Calculated properties

DFT-r2SCAN gives Ti6AgBi (Amm2) a fractional change in magnetic moment per fractional change in volume of 1.80 and a bulk modulus (K) of 106 GPa.
r²SCAN+U predicts that rhombohedral Cl6CsIn2Np (R3, no. 146) has a magnetization M of 0.40 Bohr magnetons per atom.
r²SCAN shifted to the HSE06 gap gives tetragonal CaN4Si2Zn (I-4, no. 82) a threshold energy for direct absorption of 1 per micrometer of 4.61 eV, a calculated absorption onset relative to the band gap of 0.47 eV, a threshold energy for direct absorption of 10 per micrometer of 5.63 eV, an optical absorption coefficient for vertical transitions at a wavelength of 589 nm of 0.00 per μm and a theoretical maximum power conversion efficiency of a 0.5 μm thick solar cell from direct absorption of 0.0 %.
DFT-r2SCAN gives orthorhombic Mg2Y (Pnma, no. 62) an Im ε_inter at ħω = 3 eV of 9.3 and an Im ε_inter at ħω = 5 eV of 5.2.
DFT-r2SCAN predicts that orthorhombic Ce3CuS6 (Cmc2_1, no. 36) has a shortest Cu–S distance of 2.30 Å and a shortest Ce–S distance of 2.73 Å.
r²SCAN+rVV10 predicts that LaAt4 (P-1) has a Vzz(La) of -4.83 ×10²¹ V/m², a La-site field-gradient asymmetry parameter of 0.44, a size of the La NMR quadrupolar coupling CQ of 24.0 MHz and a max. NQR freq. (La) of 5.05 MHz.
r²SCAN+rVV10 gives rhombohedral Br2H2Th (R-3m, no. 166) a volume per atom of 21.0 Å3/atom.
r²SCAN+rVV10 predicts that monoclinic Br6CaPbTl2 (P2_1/c, no. 14) has a number of electrons in occupied 6s states per Tl atom of 2.0, an occupied Tl 6s band center relative to the valence band maximum of -3.23 eV, a number of electrons in occupied 6p states per Tl atom of 0.8, a number of electrons in occupied 6s states per Pb atom of 2.0, an occupied Pb 6s band center relative to the valence band maximum of -6.31 eV and a number of electrons in occupied 6p states per Pb atom of 1.3.
r²SCAN+U predicts that monoclinic CuMo2O7 (P2/c, no. 13) has a maximum sphere-projected spin moment of 0.76 μ_B and an altermagnetic stabilisation energy, min E_other − min EAM of -0.3 meV per magnetic atom.
DFT-r2SCAN predicts that triclinic Bi2O9S2 (P-1, no. 2) has an electron effective mass along a of 1.1 m_0 and an effective mass of electrons at an angle of 3° to the crystallographic c axis of 7.7 m_0.
DFT-r2SCAN predicts that orthorhombic As2Co6MgP2 (Amm2, no. 38) has a number of electrons in occupied 3p states per P atom of 3.8 and an occupied P 3p band center relative to the Fermi level of -5.18 eV.
r²SCAN+rVV10 gives monoclinic Cl4LiPt (C2/c, no. 15) a ΔHf of -1.11 eV per atom.
DFT-r2SCAN gives FeRu4Ga3 (P4/mmm) a mean Bader effective charge QB of Fe of 0.59 e, a mean Bader effective charge QB of Ru of -0.55 e and a mean Bader effective charge QB of Ga of 0.54 e.
r²SCAN+rVV10 gives tetragonal InLa5Te8 (I-4, no. 82) a number of electrons in occupied 5d states per La atom of 1.9, a number of electrons in occupied 4f states per La atom of 0.2, an occupied La 4f band center relative to the valence band maximum of -1.71 eV, a number of electrons in occupied 5s states per In atom of 1.9, an occupied In 5s band center relative to the valence band maximum of -3.15 eV and a number of electrons in occupied 5p states per In atom of 1.2.
DFT-r2SCAN predicts that orthorhombic Al4La2O9 (Pbam, no. 55) has a bulk modulus (K) of 136 GPa.
r²SCAN+U predicts that monoclinic Ge4MgMn2O12 (C2, no. 5) has an E_hull of 65 meV atom⁻¹ and a calculated density of 4.50 g/cm³.